Computed values

Calculations on Ti3CrTe6 in R-3 with r2SCAN+rVV10 yield a DOS within ~0.2 eV of E_F of 0.593 states/eV per atom, a spin polarisation in the vicinity of the Fermi level of 67.31 % and a highest spin moment of any atom of 3.669 Bohr magnetons.

With PET-OMat-S (machine-learned potential), we obtain for Sb5Te2 in No. 139 (remark: doubtful: it includes the strain energy of another functional's geometry) an enthalpy of formation of 0.2 eV atom⁻¹.

Calculations on Ag5Pd3Al in No. 44 (under biaxial strain of -2.4% in the (010) plane) with DFT-r2SCAN yield a calculated bandgap of 0.0 eV.

With rVV10, we obtain for MoSnS2Se2 in No. 12 (at the lattice parameters of HfSnS2Se2) a bulk modulus of 20 GPa.